{"formula": "K2TaNbO6", "sg": "R-3m", "case": "2 + 2 superlattice", "xc": "MACE-MPA-0 (machine-learned potential)", "volume per atom [Å³ per atom]": 13.2}
{"formula": "ordered Ta0.5Nb0.5WGeSi3", "sg": "Pc", "case": "2 + 2 superlattice", "xc": "DFT-PBEsol", "formation energy per atom [eV/atom]": -0.41}
{"formula": "ordered K0.5Li0.5Ta0.5Nb0.5O3", "sg": "R3", "case": "1 + 1 superlattice", "xc": "DFT-PBE", "remark": "doubtful: it includes the strain energy of another functional's geometry", "formation energy per atom [eV/atom]": -2.56}
{"formula": "CaMg2Bi2", "sg": "P-3m1", "xc": "DFT-r2SCAN", "remark": "doubtful", "electron band mass [m_0]": 0.30}